Simulation summary

Task: estimate the optB88-vdW//rev-vdW-DF2 result for the reaction Ta(CH3NCH2)(N(CH3)2)* → Ta(N(CH3)2)* + CH3NCH2* on Al-terminated Al3Ta(110) (remark: this method puts whole depositions too far uphill).
Answer: energy of reaction with all species adsorbed separately 1.31 eV

Task: estimate the r²SCAN-D4//ωB97X-D3(BJ) result for the entrance-channel complex of the gas-phase WF6 + Si(NH2)3 → WF5 + SiF(NH2)3 reaction (doublet; second reactant: a molecular model of a K centre, which is a threefold Si with an unpaired electron; surface modeled: silicon nitride) (remark: not checked against measurements; strong spin-orbit coupling is left out).
Answer: relative enthalpy ΔH at 298 K (isolated reactants taken as zero) -19.8 kJ/mol

Q: What does HSE06 give for a complex of a hafnium substitutional on indium and the oxygen self-interstitial (Hf_In–O_i) in ZnGaInO4 (P2/m) (chemically ordered cations, lowest-energy relaxed structure in each charge state) (remark: its two charges lie on unlike sites or axes; not checked against measurements)?
A: The transition level (1-/1+) above E_v is 2.51 eV, the dε(+1/-1)/dP, referenced to the VBM is -23 meV/GPa and the pressure coefficient of E_C − ε(+1/-1) is 46 meV/GPa.

Task: estimate the r2SCAN result for an O atom (bonded to 1 In, 1 Ga and 2 Zn; 3.29 Å from the defect) at interstitial H (charge +1; as a hydroxyl; nearest metals Zn at 2.2 Å, Zn at 2.5 Å, In at 2.6 Å, In at 2.8 Å and In at 2.8 Å) in amorphous In-Ga-Zn oxide (In:Ga:Zn = 1:1:2) (remark: such values missed their lab check; a learned potential made the glass).
Answer: electric quadrupole coupling constant C_Q of the O-17 nucleus 3.33 MHz and asymmetry η_Q of the quadrupole coupling tensor 0.48

Task: estimate the r2SCAN result for wurtzite Al0.75Sc0.25N doped with 4.17% Y on the cation sites (fully relaxed, single Al34Sc12Y2N48 SQS) (remark: not checked against measurements).
Answer: lattice parameter a 3.252 Å and lattice constant c 5.038 Å

Q: What does transition-state theory on r²SCAN-D4//PBE0-D3(BJ) give for the gas-phase reaction SiH3(hmds) → SiH2 + SiMe3(NHSiMe3) (hmds: bis(trimethylsilyl)amido) (remark: not checked against measurements; the saddle lies below the separated products)?
A: The lg(k∞/s⁻¹) at T = 200 °C is -17.4, the lg(k∞/s⁻¹) at T = 300 °C is -12.0 and the lg(k∞/s⁻¹) at T = 400 °C is -8.2.

Q: What does r2SCAN give for a complex of an aluminum substitutional and a gold substitutional (Al_Si–Au_Si) in Si (net spin moment: 2 μB for charge 0, 1 μB for charge -1) (remark: the spin is unsure; a lower electronic state was found; such values missed their lab check)?
A: The PL band width W(0 K) for electron capture by the 0 state is 0.06 eV and the 0 K emission peak width (FWHM) for capture of a VBM hole by the -1 charge state is 0.09 eV.

Task: estimate the r²SCAN+rVV10 result for one HCl molecule in amorphous sp²-bonded BN (at one cell's lowest site, centred 3.07 Å from the nearest atom of the undisturbed glass, closest contact H to N 1.77 Å) (remark: not checked against measurements; the glass is a bond-switching model; for the intact gas, which may also react with the glass).
Answer: gas insertion energy E_ins (w.r.t. the free gas, negative for binding) -0.62 eV and change in zero-point energy on dissolution 0.05 eV

Q: What does r²SCAN+rVV10//rev-vdW-DF2 give for the reaction Al(C2H5)3* + RuCl4* → Al(C2H5)3Cl* + RuCl3* on Al-terminated RuAl(100) (remark: this method puts whole depositions too far uphill; a pose with a barely broken bond is lower; a bond is so stretched that an adsorbate may be little more than its pieces)?
A: The energy of reaction with all species adsorbed separately is 0.42 eV.

Q: What does ωB97M-V//ωB97X-D3(BJ) give for the complex between the products HfI3 and SiI(NH2)3 of the gas-phase reaction of HfI4 with Si(NH2)3 (doublet; second reactant: a molecular model of a K centre, which is a threefold Si with an unpaired electron; surface modeled: silicon nitride) (remark: not checked against measurements; strong spin-orbit coupling is left out)?
A: The relative enthalpy ΔH at 298 K (isolated reactants taken as zero) is -163.0 kJ/mol.

Task: estimate the HSE06-D3(BJ)//r²SCAN+rVV10 result for the etch step (*N)2(*NH)SiF + H2O(g) → (*N)2SiF(OH)···*NH2 (H2O adding across the Si-N back bond (to *NH)) on β-Si3N4(0001) slab covered with 6.0 F/nm² and 6.0 NH/nm² (1.50 nm² surface cell) (remark: r2SCAN+rVV10 missed its lab check on barriers).
Answer: activation energy from the adsorbed state 1.71 eV, relative TS energy (separated reactants = 0) 1.32 eV and backward activation energy E_a,b 0.65 eV

Task: estimate the scalar-relativistic LDA result for a free pair of neutral rubidium and tin atoms (ΔE = E_pair − ΣE_atom, lowest electronic state identified) (remark: not checked against measurements).
Answer: interaction energy at a separation of 1.3 Å 68.96 eV, interaction energy at a separation of 1.4 Å 47.70 eV, interaction energy at a separation of 1.5 Å 33.04 eV, interaction energy at a separation of 1.6 Å 22.90 eV, interaction energy at a separation of 1.8 Å 10.96 eV and interaction energy at a separation of 2 Å 5.118 eV

Task: estimate the LAK on r²SCAN geometries result for an O atom (bonded to 1 In, 1 Ga and 1 Zn; 2.38 Å from the defect) at an O vacancy holding two H (charge 0; as two H on metals; the missing O was bonded to 1 In and 3 Zn; nearest metals Zn at 1.9 Å, Zn at 2.1 Å, In at 2.1 Å, Zn at 2.8 Å and Zn at 3.3 Å) in amorphous multicomponent oxide with In, Ga and Zn cations in a mole ratio of 3:1:1 (remark: such values missed their lab check; a learned potential made the glass).
Answer: electric quadrupole coupling constant C_Q of the O-17 nucleus 3.86 MHz

Q: What does r²SCAN-D4//PBE0-D3(BJ) give for the gas-phase reaction SiMe3(NEt2) + H2O → SiMe3(OH) + HNEt2 (remark: not checked against measurements; the barrier from the reactants' complex may be much higher)?
A: The apparent enthalpy barrier of the single step at 298 K, relative to infinitely separated reactants is 74.0 kJ/mol.

Q: What does optB88-vdW//rev-vdW-DF2 give for the reaction CH2NH2* → CH2* + NH2* on Ni/Si-terminated NiSi(111) (remark: not checked against measurements)?
A: The energy of reaction with all species adsorbed separately is -0.72 eV.

Q: What does LAK give for A15 PtNb3 (crystal structure from r2SCAN) (remark: the lattice has imaginary phonons at 295 K in one or more functionals)?
A: The ⟨v_F⟩ is 2.22 ×10⁵ m/s.

Task: estimate the rev-vdW-DF2 result for oxygen adatom on nitrogen-precovered molybdenum (110) (7.1 × 10¹⁴ N atoms/cm²) (surface cell area 1.12 nm²) (remark: the layer rearranges into a higher form than its reference, and a lower one may exist).
Answer: minimum adsorbate–surface O–Mo distance 1.98 Å

Task: estimate the HSE06 result for interstitial H in amorphous In-Ga-Zn oxide (In:Ga:Zn = 3:1:2) (168-atom sample no. 6) (remark: a learned potential made the glass; not checked against measurements; the RPA puts such levels lower in energy).
Answer: (+1/-1) transition level below the conduction band minimum (most stable site for each charge state, hydride only for charge -1) -1.05 eV and energy separation E_C − E_T for the +1/-1 transition between the lowest-energy sites of the two charge states -1.02 eV

Q: What does optB88-vdW//rev-vdW-DF2 give for AlH3F* dissociation to AlH2F* + H* at the (0001) surface of ruthenium (remark: the same calculation in rev-vdW-DF2 missed its lab check)?
A: The E_a from the adsorbed reactant is 0.10 eV.

Task: estimate the rev-vdW-DF2 result for *MoOCl3 → *MoCl3 + *O on t-MoSi2(112) (tetragonal phase, Si-terminated) (remark: the saddle has no imaginary mode on a rigid slab; it probably has a faster way to split).
Answer: length of the breaking Mo-O bond in the transition state 2.49 Å, net QTAIM charge on the adsorbate in the transition state -2.22 e and ZPE difference between transition state and initial state -0.01 eV

Q: What does HSE06 (relaxed in HSE06) give for an interstitial O2 molecule in amorphous In-Ga-Zn oxide (In:Ga:Zn = 4:1:1) (at a site beside a void where it rests at charge 0 as a triplet O2 molecule, with O bonded to no metal, and O bonded to In at 2.48 Å, Fermi level at the conduction band minimum, against O2 gas) (remark: a learned potential made the glass; not checked against measurements, and a related check on crystals missed; without dispersion; one site in one model)?
A: The E_f (q = 0) is 1.55 eV.

Q: What does one-shot HSE06 on r²SCAN+rVV10 orbitals and geometries give for a free-standing (010) film of 6 cation layers cut from monoclinic (P21/c) HfO2 (with 1 H2O taken up on each face per 26 Å² cell) (remark: not checked against measurements; sensitive to the arrangement of H; the k-mesh can miss a band edge)?
A: The bulk-referenced EA on the higher-vacuum-level side of the slab is 2.10 eV and the electron affinity from the bulk CBM at the surface with the lower vacuum level is 1.80 eV.

Task: estimate the r²SCAN on r²SCAN+rVV10 geometries result for one N2 molecule in amorphous hydrogenated silicon nitride (SiN:H) with 20 atomic percent hydrogen (simulation cell Si44N62H26) (lowest-energy site in one cell, centered 2.9 Å from the nearest atom of the pristine glass, shortest contact N–H 2.42 Å) (remark: not checked against measurements; the glass is a bond-switching model; for the intact gas, which may also react with the glass).
Answer: gas insertion energy E_ins (w.r.t. the free gas, negative for binding) -0.12 eV

Task: estimate the ωB97X-D3(BJ) result for gaseous Sc(OMe)3 (name: trimethoxoscandium).
Answer: central atom–ligand distance d(Sc–O) 1.876 Å and angle subtended at Sc by two O atoms 120 °